First-principles data

1. NbRuRhAl [No. 99]: DFT (PBEsol) elastic stiffness c13 193.6 GPa, elastic stiffness c33 307.6 GPa, elastic stiffness c44 111.7 GPa, Poisson's ratio νH in the Hill approximation 0.321, speed of sound (longitudinal, polycrystalline) 6.139 km s⁻¹, aggregate shear-wave velocity VS 3.154 km s⁻¹